DFT results

crystal & symmetry & functional & optical reflectivity R at 450 nm [%] & optical reflectivity R at 550 nm [%] & optical reflectivity R at 633 nm [%] & optical reflectivity R at 650 nm [%] \\
\hline
LaRh12B6 & R-3m & r2SCAN & 56 & 57 & 59 & 59 \\
Ir₂RhFe & I4/mmm & r2SCAN & 73 & 71 & 70 & 70 \\
YHfGa3 & Cmcm & r2SCAN & 44 & 45 & 48 & 48 \\
AlCuNiHf & P3̄m1 & r2SCAN & 47 & 48 & 44 & 44 \\
AuAgSc₂ & P4/mmm & r2SCAN & 32 & 30 & 47 & 50 \\
RhZrGe₂ & Pbam & r2SCAN & 48 & 48 & 48 & 48 \\
Zn4Al5 & I4/mmm & r2SCAN & 87 & 82 & 72 & 71 \\
Hg₄SrBa & P6/mmm & r2SCAN & 38 & 48 & 59 & 61 \\
AlCrRh₂ & Fm3̄m & r2SCAN & 52 & 58 & 61 & 61 \\
LaYMgZn & F-43m & r2SCAN & 57 & 52 & 56 & 56 \\
Pt₂ScSi₃ & C2/m & r2SCAN & 49 & 49 & 50 & 51 \\
YNiAs2 & P4/nmm & r2SCAN & 43 & 49 & 55 & 56 \\
Mo₇Nb₃ & C2/m & r2SCAN & 60 & 59 & 59 & 60 \\
AlGaPd₄Zr₂ & P3̄m1 & r2SCAN & 52 & 45 & 37 & 35 \\
Sc₃TeS & P2₁/m & r2SCAN & 35 & 44 & 48 & 49 \\
iron distannide & Fm3̄m & r2SCAN & 62 & 57 & 57 & 57 \\
Y2RhSnSi & C2/m & r2SCAN & 45 & 45 & 44 & 44 \\
Ba2Pt4Sn3As & P-4m2 & r2SCAN & 38 & 56 & 63 & 64 \\
LaAg4Zn2 & I4/mmm & r2SCAN & 56 & 65 & 65 & 63 \\
Ir₃Rh₃Hf₂ & Pmmm & r2SCAN & 49 & 54 & 58 & 59 \\
GaRu₄Nb₃ & R3̄m & r2SCAN & 58 & 58 & 58 & 58 \\
Hf₃Sc & Imm2 & r2SCAN & 53 & 57 & 49 & 49 \\
GaCu₂Y₂ & Immm & r2SCAN & 44 & 62 & 64 & 65 \\
In₂Mg₃Ba & P6₃/mmc & r2SCAN & 57 & 61 & 64 & 65 \\
GaVTi & P4/nmm & r2SCAN & 51 & 55 & 57 & 57 \\
AlInAu₂ & R3̄m & r2SCAN & 77 & 81 & 80 & 80 \\
Au₇Ag₅ & C2/m & r2SCAN & 39 & 86 & 93 & 93 \\
Bi₂Ga₂Ba & I4/mmm & r²SCAN+rVV10 & 59 & 55 & 47 & 45 \\
Al₂PdYb & Cmcm & r2SCAN & 49 & 52 & 56 & 58 \\
AuIr₂Nb₂ & P4/mbm & r2SCAN & 53 & 53 & 52 & 52 \\
Pu2BrCl4 & R-3m & r²SCAN+U & 15 & 12 & 11 & 11 \\
SnAu₆Ag₂ & C2/m & r2SCAN & 58 & 71 & 78 & 78 \\